Calculated properties

Crystal & Space group & Case & Functional & Remark & log10 of the vacancy-to-host-atom ratio at which half of the argon is trapped at 100 °C & log10 of the vacancy-to-host-atom ratio at which half of the argon is trapped at 400 °C & log10 of the vacancy-to-host-atom ratio at which half of the argon is trapped at 800 °C \\
\hline
cubic AuAl2 & Fm-3m, #225 & Ar bound to the Au vacancy & DFT (r2SCAN) & not checked against measurements & -35.6 & -20.1 & -12.9 \\
tetragonal Ti2N & P42/mnm, #136 & Ar bound to the Ti vacancy & DFT (r2SCAN) & not checked against measurements & -50.2 & -28.0 & -17.7 \\